Calculated properties

Formula	System	Functional	Remark	Log10 of the uptake rate on Ru(0001) over that on SiOCH (150 °C)
clean Ru(0001) vs. methylated amorphous SiO2 as a proxy for SiOCH, with Si-CH3 and OH densities of 2.8 and 1.4 nm⁻²	initial uptake of tricarbonyl(trimethylenemethane)ruthenium after the inhibitor trimethoxy(propyl)silane (100 Pa; a layer with a one-molecule gap in each cell wherever it stays), precursor at 10 Pa	transition-state theory on rev-vdW-DF2//r2SCAN+rVV10 (no better than guessing on published processes)	this method missed its lab check on sticking probabilities; first steps on ideal surfaces, not a film's selectivity; one patch of a glass that a learned potential made; the slab may have a lower form; this approach missed its lab check on selectivity; uptake on Ru(0001) may be too high; uptake on SiOCH may be too low	11.3